Computed values

Cs₂AgCuF₆ (cesium silver copper fluoride) (I4/mmm, No. 139) by r²SCAN shifted to the HSE06 gap → theoretical maximum power conversion efficiency of a 0.5 μm thick solar cell from direct absorption 18.9 %